First-principles data

CuAgPdSn (P21), 2 + 2 superlattice by PBEsol => mean Ag–neighbor distance (12 nearest neighbors) 2.857 Å, mean Cu–neighbor distance (12 nearest neighbors) 2.790 Å